r2SCAN predicts that a (11-20)-cut slab of HfAl (thickness ≈ 8 Å, Mg substituted for the outermost Al) has a work function Φ of 3.33 eV.

PBE predicts that the (001) surface of MnTe2 [Pa-3] (13.4 Å film) has a work function Φ of 4.64 eV.

PBE predicts that a (100)-cut slab of TiNiSi2 (roughly 8 angstroms thick, using the ordered phase's crystallographic axes, outermost titanium atoms replaced by hafnium) has a work function Φ of 4.04 eV.

PBE gives ThCr2Si2-type LaPd2As2 (100) (6.4-Å-thick slab) a work function Φ of 3.73 eV.

r2SCAN gives Co2GaAs (100) [P2_1] (9.3-Å-thick slab) a work function Φ of 4.48 eV.

PBE gives Hg (11-20) [P6_3/mmc] (21.1-Å-thick slab) a work function Φ of 4.60 eV. As measured, Hg (solid, R-3m) has a work function of 4.43 eV (polycrystal, 173 K).

r²SCAN+D3(BJ) gives Au4Ag (001) [Immm] (22.1-Å-thick slab) a work function Φ of 4.95 eV.

PBE gives WGeSi (001) [C2/m] (18.3-Å-thick slab) a work function Φ of 4.81 eV.

PBE predicts that TaNbN2 (010) [Pmc2_1] (11.5-Å-thick slab) has a work function Φ of 3.87 eV.

PBE gives Zr2CN (10-10) [R-3m] (4.7-Å-thick slab) a work function Φ of 4.09 eV.

PBE gives RuPdNiSi6 (100) [I4mm] (7.8-Å-thick slab) a work function Φ of 4.85 eV.

PBE gives the (111) surface of L12 PtNi3 [Pm-3m] (4.2 Å film) a work function Φ of 5.18 eV.